Computed values

At the BEEF-vdW level, tetragonal ordered Hf0.5Zr0.5Ir2Zn [P4/mmm] (remark: doubtful) shows a density of states within about 0.4 eV of the Fermi level of 0.207 states/eV per atom.
According to r²SCAN+rVV10, a neutral I monovacancy (V_I) (next to 1 Mn) in tetragonal MnCs3I5 [I4/mcm] (36-atom cell) has a net spin moment of the cell of 19 μB and a largest spin moment on one atom of 4.508 μB.